Calculated properties

Task: estimate the transition-state theory on HSE06-D3(BJ)//r2SCAN+rVV10 result for MoO2Cl2 adsorbed on a full inhibitor layer of butylphosphonic acid (bound by BuPO3H2 + OH* → PC4H10O3* + H2O; 1.4 per nm²) on W native oxide, modeled as a-WO$_3$ with 4.1 OH/nm² (A = 1.46 nm², P = 10 Pa) (remark: not checked against measurements; one patch of a glass that a learned potential made; with estimated vibrations).
Answer: log10 of the equilibrium fractional coverage by the intact molecule, ignoring reactions (400 °C) -8.6

Task: estimate the r2SCAN+rVV10 result for an inhibitor layer of (dimethylamino)trimethylsilane (bound by SiMe3(NMe2) + H* → SiC3H9* + C2H7N) on a-Ta$_2$O$_5$ (4.7 OH/nm²) (in-plane cell area 1.27 nm²) (remark: this method missed its lab check on layers' densities and losses; one patch of a glass that a learned potential made; the slab has a lower form).
Answer: saturation coverage (until sites run out or further molecules gain over 0.7 eV less than the first) 3.9 molecules per nm²

Q: What does transition-state theory on rev-vdW-DF2//r2SCAN+rVV10 give for the reaction RuO4 → RuO3* + O* at a full inhibitor layer of methanesulfonic acid (bound by MeSO3H → CH3SO3* + ½ H2; 5.6 per nm²), less one molecule per cell, on bare TiN(100) (1.78 nm² cell, gas at 10 Pa) (remark: not checked against measurements; a higher saddle may lie on the way; no saddle was found; the products lie above the transition state; with estimated vibrations)?
A: The log10 of the forward rate per site in s⁻¹, ignoring the reverse reaction (250 °C) is -2.1.

Task: estimate the ωB97M-V//r2SCAN+rVV10 result for the reaction O-H* + Mn(EtCp)2 → O-Mn(EtCp)* + EtCpH (Mn(EtCp)2 = bis(ethylcyclopentadienyl)manganese) on a-SiO$_2$ (4.1 OH/nm²) (in-plane cell area 1.45 nm²) (remark: r2SCAN+rVV10 missed its lab check on barriers; one patch of a glass that a learned potential made; the gas's spin state is unsure; the slab has a lower form).
Answer: transition-state energy (relative to the separated reactants) -0.75 eV

Q: What does optB88-vdW//r2SCAN+rVV10 give for the reaction C5H13O2Si* + H2 → C5H14O2Si + H* at a full inhibitor layer of trimethoxy(propyl)silane (bound by Si(nPr)(OMe)3 → SiC5H13O2* + CH2O* + ½ H2; 2.0 per nm²) on bare molybdenum(110) (in-plane cell area 1.54 nm²) (remark: r2SCAN+rVV10 missed its lab check on layers' densities and losses)?
A: The reaction energy (from the separated reactants to the adsorbed products) is -0.34 eV, the reaction energy (from the separated reactants to the separated products) is 1.25 eV and the desorption energy of the gaseous product is 1.59 eV.

Task: estimate the transition-state theory on rev-vdW-DF2//r2SCAN+rVV10 result for the reaction MoO2Cl2 → MoOCl2* + O* at a full inhibitor layer of aniline (bound by aniline → C6H6N* + ½ H2; 3.9 per nm²) on distorted bare cubic TaN(100) surface (A = 1.54 nm², P = 10 Pa) (remark: not checked against measurements; from a constrained structure, not a true saddle; its electronic state is in doubt; other bonds change too; the adsorbed precursor is ionized, so this holds only at about one per cell; the ideal slab's distortion is peculiar to this cell; with estimated vibrations).
Answer: log10 of the net rate per site in s⁻¹, ignoring competing reactions (250 °C) 3.3, log10 of the net rate per site in s⁻¹, ignoring competing reactions (400 °C) 1.1 and log10 of the net rate per site in s⁻¹, ignoring competing reactions (550 °C) -1.8

Q: What does transition-state theory on optB88-vdW//r2SCAN+rVV10 give for bis(acetylacetonato)dicarbonylruthenium adsorbed on a full inhibitor layer of butanethiol (bound by BuSH → C4H9S* + ½ H2; 6.1 per nm²) on bare copper(111) (A = 1.48 nm², P = 10 Pa) (remark: not checked against measurements; with estimated vibrations)?
A: The log10 of the equilibrium fractional coverage by the intact molecule, ignoring reactions (250 °C) is -9.7.

Task: estimate the r2SCAN+rVV10 result for the reaction Co(C5H5)(CO)* + H2 → CoH(C5H5)(CO)* + H* (with that H on an atom that held the fragment) on amorphous Si3N4 with 4.3 NH2 and 4.3 NH per nm², carrying the product of CoCp(CO)2 → Co(C5H5)(CO)* + CO (1.16 nm² cell) (remark: not checked against measurements; its edge-sharing tetrahedra may be unusually reactive; one patch of a glass that a learned potential made; other bonds change too; the path runs on past a lower product; the precursor's own reaction is doubtful; the slab has a lower form).
Answer: reaction energy (from the separated reactants to the adsorbed products) 0.11 eV

Q: What does HSE06-D3(BJ)//r2SCAN+rVV10 give for H2 adsorbed on Cu2O(100) with 5.6 bridging OH per nm² (a model of copper's native oxide), carrying the product of O-H* + Mo(MeCp)(CO)2(NO) → O-Mo(CO)2(NO)* + MeCpH (1.43 nm² cell) (remark: not checked against measurements)?
A: The molecular adsorption energy (negative if bound) is -0.18 eV.

Task: estimate the ωB97M-V//r2SCAN+rVV10 result for the reaction SiH3Cl → SiH3* + Cl* (opening one of the surface's Si-Ge bonds) on Si$_{0.5}$Ge$_{0.5}$(100)-(2×1) with the dangling bond of each dimer atom saturated by one Cl (in-plane cell area 1.22 nm²) (remark: not checked against measurements; one random arrangement of the alloy).
Answer: reaction energy (from the separated reactants to the adsorbed products) 0.90 eV

Task: estimate the r2SCAN+rVV10 result for the reaction C4H9S* + H2 → BuSH + H* at a full inhibitor layer of butanethiol (bound by BuSH → C4H9S* + H*; 5.1 per nm²) on clean C54-TiSi$_2$(001) (in-plane cell area 1.57 nm²) (remark: this method missed its lab check on layers' densities and losses; the slab has a lower form).
Answer: reaction energy (from the separated reactants to the adsorbed products) 0.39 eV, reaction energy (from the separated reactants to the separated products) 1.83 eV and desorption energy of the gaseous product 1.44 eV

Task: estimate the transition-state theory on rev-vdW-DF2//r2SCAN+rVV10 result for the reaction [C4H9S]* + Ru(EtCp)2 → EtCp* + [C4H9S]Ru(EtCp) (Ru(EtCp)2 = bis(ethylcyclopentadienyl)ruthenium) at a full inhibitor layer of butanethiol (bound by BuSH + OH* → C4H9S* + H2O; 5.8 per nm²) on hydroxylated (0001) surface of hexagonal La$_2$O$_3$ with 10.0 OH groups per nm² (A = 1.20 nm², P = 10 Pa) (remark: not checked against measurements; from a constrained structure, not a true saddle; the slab has a lower form; the surface has many forms, and lower ones may exist; with estimated vibrations).
Answer: log10 of the reaction probability per collision (250 °C) -105.8

Task: estimate the transition-state theory on r2SCAN+rVV10 result for the reaction C6H11O* + H2 → C6H12O + H* at a full inhibitor layer of 3-hexyne (bound by hexyne + H* → C6H11*; 2.7 per nm²) on OH-terminated a-MoO$_3$ (4.1 OH/nm²) as a model for molybdenum native oxide (A = 1.46 nm², P = 10 Pa) (remark: this method missed its lab check on layers' densities and losses; one patch of a glass that a learned potential made; with estimated vibrations).
Answer: log10 of the prefactor of the reaction from the adsorbed state in s⁻¹ (250 °C) 12.3 and log10 of the rate constant of the reaction from the adsorbed state in s⁻¹ (250 °C) -9.0

Q: What does transition-state theory on rev-vdW-DF2//r2SCAN+rVV10 give for the reaction C3H9OSi* + H* → C3H10OSi at a full inhibitor layer of (dimethylamino)trimethylsilane (bound by SiMe3(NMe2) + H* → SiC3H9* + C2H7N; 2.5 per nm²) on amorphous-like RuO$_2$ layer on Ru(0001) with 3.8 surface OH per nm² (modelling Ru's native oxide) (in-plane cell area 1.57 nm²) (remark: r2SCAN+rVV10 missed its lab check on layers' densities and losses; its electronic state is in doubt; one patch of a glass that a learned potential made; the loss may only thin the layer)?
A: The log10 of the net rate per site in s⁻¹, ignoring competing reactions (150 °C) is 1.5, the log10 of the net rate per site in s⁻¹, ignoring competing reactions (250 °C) is 4.9, the log10 of the net rate per site in s⁻¹, ignoring competing reactions (350 °C) is 7.2 and the log10 of the net rate per site in s⁻¹, ignoring competing reactions (450 °C) is 8.8.

Task: estimate the transition-state theory on r2SCAN+rVV10 result for the reaction Hf(NMe2)4 → Hf(NMe2)3* + NMe2* (Hf(NMe2)4 = tetrakis(dimethylamido)hafnium) at a full inhibitor layer of (dimethylamino)dimethyl(octyl)silane (bound by SiMe2(nOct)(NMe2) → SiC11H26N* + CH3*; 1.3 per nm²) on bare tungsten(110) (A = 1.48 nm², P = 10 Pa) (remark: not checked against measurements; an unconfirmed saddle; the inhibitors move aside, over an unknown barrier; with estimated vibrations).
Answer: log10 of the prefactor of the reaction from the adsorbed state in s⁻¹ (250 °C) 8.2 and log10 of the rate constant of the reaction from the adsorbed state in s⁻¹ (250 °C) -10.0

Task: estimate the transition-state theory on optB88-vdW//r2SCAN+rVV10 result for the reaction [C6H6N]* + Ru(tmm)(CO)3 → [C6H6N]Ru(tmm)(CO)2* + CO (Ru(tmm)(CO)3 = tricarbonyl(trimethylenemethane)ruthenium) at a full inhibitor layer of aniline (bound by aniline → C6H6N* + ½ H2; 3.0 per nm²) on bare rhodium(111) (A = 0.99 nm², P = 10 Pa) (remark: not checked against measurements; an unconfirmed saddle; its electronic state is in doubt; r2SCAN+rVV10's magnetism here may be an artefact; with estimated vibrations).
Answer: log10 of the rate constant of the reaction from the adsorbed state in s⁻¹ (250 °C) -4.9

Task: estimate the transition-state theory on HSE06-D3(BJ)//r2SCAN+rVV10 result for MoCl5 adsorbed on a full inhibitor layer of (dimethylamino)trimethylsilane (bound by SiMe3(NMe2) + H* → SiC3H9* + C2H7N; 2.3 per nm²) on rutile SnO$_2$(110) with 4.7 nm⁻² terminal OH and 4.7 nm⁻² bridging OH (in-plane cell area 1.29 nm²) (remark: not checked against measurements; sensitive to the slab's thickness; with estimated vibrations).
Answer: log10 of the rate constant of molecular desorption in s⁻¹ (250 °C) 12.9

Task: estimate the transition-state theory on rev-vdW-DF2//r2SCAN+rVV10 result for the reaction C4H10O3P* → C4H10O2P* + O* at a full inhibitor layer of butylphosphonic acid (bound by BuPO3H2 → PC4H10O3* + ½ H2; 5.4 per nm²) on bare Co(0001) (1.47 nm² cell) (remark: r2SCAN+rVV10 missed its lab check on layers' densities and losses; the products may lie far above their lowest places; with estimated vibrations).
Answer: log10 of the reverse rate constant in s⁻¹ (250 °C) 12.5

Task: estimate the HSE06-D3(BJ)//r2SCAN+rVV10 result for the reaction [C6H6N]* + ZnEt2 → Et* + [C6H6N]ZnEt (ZnEt2 = diethylzinc) at a full inhibitor layer of aniline (bound by aniline + OH* → C6H6N* + H2O; 4.5 per nm²) on a-Al$_2$O$_3$ (7.2 OH/nm²) (in-plane cell area 1.11 nm²) (remark: not checked against measurements; one patch of a glass that a learned potential made; the slab has a lower form).
Answer: reaction energy (from the separated reactants to the adsorbed products) 1.97 eV and reaction energy (from the separated reactants to the separated products) 0.70 eV

Task: estimate the rev-vdW-DF2//r2SCAN+rVV10 result for the reaction Ru(acac)2(CO)2 → Ru(acac)2(CO)* + CO* (Ru(acac)2(CO)2 = bis(acetylacetonato)dicarbonylruthenium) at a full inhibitor layer of butanethiol (bound by BuSH → C4H9S* + ½ H2; 5.7 per nm²) on bare ruthenium(0001) (in-plane cell area 1.57 nm²) (remark: not checked against measurements; a surface atom is drawn up, over an unknown barrier; from a constrained structure, not a true saddle).
Answer: transition-state energy (relative to the separated reactants) 5.60 eV, activation barrier (from the adsorbed state) 6.12 eV and shift of the transition-state energy by the inhibitor (inhibited less uninhibited surface, each at its best site) 8.60 eV

Q: What does ωB97M-V//r2SCAN+rVV10 give for the reaction [C4H9S]* + HfCl4 → Cl* + [C4H9S]HfCl3* at a full inhibitor layer of butanethiol (bound by BuSH + OH* → C4H9S* + H2O; 3.8 per nm²) on hydroxylated m-HfO$_2$($\bar{1}$11) (2.3 terminal OH/nm², 2.3 bridging OH/nm²) (in-plane cell area 1.31 nm²) (remark: not checked against measurements; in the adsorbed product the ligand only bridges to the surface)?
A: The reaction energy (from the separated reactants to the adsorbed products) is -2.00 eV.

Task: estimate the transition-state theory on rev-vdW-DF2//r2SCAN+rVV10 result for H2O adsorbed on a full inhibitor layer of acetylacetone (enol) (bound by Hacac → C5H7O2* + ½ H2; 2.4 per nm²) on bare platinum(111) (A = 1.67 nm², P = 10 Pa) (remark: r2SCAN+rVV10 missed its lab check on layers' densities and losses).
Answer: log10 of the equilibrium fractional coverage by the intact molecule, ignoring reactions (250 °C) -8.5

Q: What does transition-state theory on r2SCAN+rVV10 (no better than guessing on published processes) give for the initial uptake of (1,3-cyclohexadiene)(methylcyclopentadienyl)iridium with no inhibitor on bare Cu(111) surface relative to amorphous SiO$_2$ with 4.1 OH nm⁻² (gas-phase precursor at a pressure of 10 Pa) (remark: this method missed its lab check on sticking probabilities; first steps on ideal surfaces, not a film's selectivity; one patch of a glass that a learned potential made; the limits are for a further step that takes 1 s or no time; the slab has a lower form; this approach missed its lab check on selectivity)?
A: The lower limit of log10 of the uptake rate on Cu(111) over that on SiO2 (150 °C) is -0.1, the lower limit of log10 of the uptake rate on Cu(111) over that on SiO2 (250 °C) is 0.1, the lower limit of log10 of the uptake rate on Cu(111) over that on SiO2 (350 °C) is 0.1, the upper limit of log10 of the uptake rate on Cu(111) over that on SiO2 (150 °C) is 1.8, the upper limit of log10 of the uptake rate on Cu(111) over that on SiO2 (250 °C) is 4.2 and the upper limit of log10 of the uptake rate on Cu(111) over that on SiO2 (350 °C) is 5.6.

Task: estimate the r2SCAN+rVV10 result for the reaction [C4H9S]* + Hf(NMe2)4 → NMe2* + [C4H9S]Hf(NMe2)3 (Hf(NMe2)4 = tetrakis(dimethylamido)hafnium) at a full inhibitor layer of butanethiol (bound by BuSH → C4H9S* + H*; 2.5 per nm²) on pristine TiC(100) (in-plane cell area 1.21 nm²) (remark: not checked against measurements; from a constrained structure, not a true saddle; the true top may be higher).
Answer: transition-state energy (relative to the separated reactants) 0.39 eV and activation barrier (from the adsorbed state) 1.30 eV